crystal & case & theory & remark & O Bader charge (ground state) [e] & Bader charge of O with the core hole (hole charge included) [e] & adsorbate Bader electron gain in the core-hole state (overstates charge transfer) \\
\hline
α-cristobalite SiO2(101) with 4.9 single silanols per nm² & O atom (in C2H8HfInO3; bonded to H and Hf; accepting an H bond from O) of the adsorbed product of the step Hf-O-H* + InMe3 → Hf-O-InMe2* + CH4 (earlier: HfCl4 binds at O-H and loses Cl as HCl, then H2O replaces the grafted group's Cl with OH, releasing HCl (three times)), coverage 0.61 per nm² & r2SCAN on r2SCAN+rVV10 geometries & the product may have lower forms & -1.31 & -0.78 & 0.15 \\